{"formula": "MnPdCuGa intermetallic", "sg": "F-43m", "xc": "r²SCAN", "permittivity at 633 nm (ε1)": -8.5, "permittivity at 633 nm (ε2)": 8.0}
{"formula": "TlAgNpCl6 (thallium silver neptunium chloride)", "sg": "P-31c", "xc": "r2SCAN+U", "field gradient Vzz (Tl) [×10²¹ V/m²]": -3.65, "field gradient's asymmetry (Tl)": 0.00, "field gradient Vzz (Ag) [×10²¹ V/m²]": 0.84, "field gradient's asymmetry (Ag)": 0.00, "field gradient Vzz (Cl) [×10²¹ V/m²]": -5.30, "field gradient's asymmetry (Cl)": 0.59}
{"formula": "Ca5Au4Bi intermetallic", "sg": "P4/mmm", "xc": "r²SCAN", "remark": "metallic, and in good metals electrons carry most of the heat", "bulk over shear modulus": 2.70, "longitudinal sound speed [km/s]": 3.12, "transverse sound speed [km/s]": 1.55, "mean sound speed [km/s]": 1.74, "Debye temperature [K]": 178, "minimum lattice thermal conductivity [W/(m K)]": 0.41}
{"formula": "C4H18B2P2", "sg": "P2_1/c", "xc": "HSE06", "calculated band gap [eV]": 6.82}
{"formula": "Li2MgHfO4 (lithium magnesium hafnium oxide)", "sg": "I-4m2", "xc": "r²SCAN", "nearest neighbours (Hf–O) [Å]": 2.06, "nearest neighbours (Li–O) [Å]": 2.09, "nearest neighbours (Mg–O) [Å]": 2.10}
{"formula": "O6TeZn3", "sg": "P2_1/c", "xc": "r2SCAN + spin-orbit coupling", "valence spin splitting [meV]": 0.00, "valence spin splitting coefficient α [eV Å]": 0.00, "conduction spin splitting [meV]": 0.00, "conduction spin splitting coefficient α [eV Å]": 0.00}
{"formula": "SrGd2PtO5 (strontium gadolinium platinum oxide)", "sg": "P4/mbm", "xc": "r²SCAN", "volume [Å³/atom]": 14.0}
{"formula": "Ni6PtGa intermetallic", "sg": "P-6m2", "xc": "r2SCAN + spin-orbit coupling", "orbital moments (spins along c, Pt) [μB]": 0.091, "orbital moments (spins along a, Pt) [μB]": 0.106}
{"formula": "YPtGa5 intermetallic", "sg": "P4/mmm", "xc": "r²SCAN", "formation energy [eV/atom]": -0.60}
{"formula": "La5GaBi2 intermetallic", "sg": "Pbam", "xc": "r2SCAN+rVV10", "formation energy [eV/atom]": -0.86}
{"formula": "Rb2TlMo3F12 (rubidium thallium molybdenum fluoride)", "sg": "C2/m", "xc": "r2SCAN+U", "other spins edge below the valence band top [eV]": 0.21, "other spins edge above the conduction band bottom [eV]": 0.01}
{"formula": "Nb2CrB2 (niobium chromium boride)", "sg": "P4/mbm", "xc": "r²SCAN", "electrons per atom (filled shells, Nb 4d)": 4.1, "band centre from the Fermi level (filled shells, Nb 4d) [eV]": -3.15, "electrons per atom (filled shells, Cr 3d)": 5.1, "band centre from the Fermi level (filled shells, Cr 3d) [eV]": -1.91, "electrons per atom (filled shells, B 2p)": 2.5, "band centre from the Fermi level (filled shells, B 2p) [eV]": -3.71}
{"formula": "MgAg2Sn intermetallic", "sg": "P4/mmm", "xc": "r²SCAN", "remark": "metallic, and in good metals electrons carry most of the heat", "electronic thermal conductivity by Wiedemann Franz at 300 K [W/(m K)]": 99, "bulk over shear modulus": 3.21, "longitudinal sound speed [km/s]": 3.72, "transverse sound speed [km/s]": 1.75, "mean sound speed [km/s]": 1.96, "Debye temperature [K]": 218, "minimum lattice thermal conductivity [W/(m K)]": 0.56}
{"formula": "HfNbMoZn intermetallic", "sg": "P4mm", "xc": "r²SCAN", "remark": "metallic, and in good metals electrons carry most of the heat", "bulk over shear modulus": 3.19, "longitudinal sound speed [km/s]": 4.59, "transverse sound speed [km/s]": 2.16, "mean sound speed [km/s]": 2.43, "Debye temperature [K]": 280, "minimum lattice thermal conductivity [W/(m K)]": 0.74}
{"formula": "B2CrInO6", "sg": "R-3", "xc": "r2SCAN + spin-orbit coupling", "magnetic anisotropy constant [MJ/m³]": -0.060, "magnetic anisotropy energy [meV per magnetic atom]": -0.036, "spin magnetisation [T]": 0.37}
{"formula": "CsK2AgO2 (cesium potassium silver oxide)", "sg": "I4/mmm", "xc": "r2SCAN+rVV10", "electron mass (in the ab plane) [m_e]": 0.54, "electron mass (along c) [m_e]": 22}
{"formula": "As3PSn2Zn2", "sg": "C2", "xc": "r2SCAN+rVV10 shifted to the HSE06 gap", "refractive index at long wavelengths": 3.42, "electronic permittivity": 11.7, "refractive index at 589 nm": 4.14, "birefringence at long wavelengths": 0.060, "birefringence at 589 nm": 0.128, "onset of direct absorption at 1 per μm [eV]": 1.05}
{"formula": "YZr2 intermetallic", "sg": "Cmcm", "xc": "r²SCAN", "interband ε2 (0.5 eV)": 63, "interband ε2 (0.75 eV)": 53, "interband ε2 (1 eV)": 46, "interband ε2 (1.25 eV)": 33, "interband ε2 (1.5 eV)": 29, "interband ε2 (2 eV)": 27}
{"formula": "Cs2CuCl4 (cesium copper chloride)", "sg": "Pnma", "xc": "r2SCAN+rVV10 shifted to the HSE06 gap", "calculated onset above band gap [eV]": 0.04, "onset of direct absorption at 10 per μm [eV]": 2.66, "direct absorption at 589 nm [per μm]": 0.00, "efficiency of an ideal solar cell 0.5 μm thick by direct absorption [%]": 9.9}
{"formula": "FeO24P6Sb3", "sg": "R3", "xc": "r2SCAN+U", "other spins edge below the valence band top [eV]": 0.01, "other spins edge above the conduction band bottom [eV]": 0.11}
{"formula": "InO3Sb", "sg": "R-3", "xc": "r2SCAN+rVV10", "electron density of states mass [m_e]": 5.3, "effective density of conduction states at 300 K [per cm³]": 3.1e+20, "distance to the next conduction band [eV]": 0.42, "hole mass [m_e]": 2.6, "hole density of states mass [m_e]": 8.3, "effective density of valence states at 300 K [per cm³]": 6e+20}
{"formula": "CaSn5Se6 (calcium tin selenide)", "sg": "C2/m", "xc": "r2SCAN + spin-orbit coupling", "valence spin splitting [meV]": 0.00, "valence spin splitting coefficient α [eV Å]": 0.00, "conduction spin splitting [meV]": 0.00, "conduction spin splitting coefficient α [eV Å]": 0.00}
{"formula": "NiO4Sb", "sg": "Imma", "xc": "r2SCAN+U", "hole mass (along c) [m_e]": 1.1, "hole mass (along b) [m_e]": 2.8, "hole mass (along a) [m_e]": 3.2}
{"formula": "Sr5Ca3Si4", "sg": "Pm", "xc": "r²SCAN", "bulk over shear modulus": 1.54, "longitudinal sound speed [km/s]": 4.71, "transverse sound speed [km/s]": 2.78, "mean sound speed [km/s]": 3.08, "Debye temperature [K]": 291, "minimum lattice thermal conductivity [W/(m K)]": 0.58}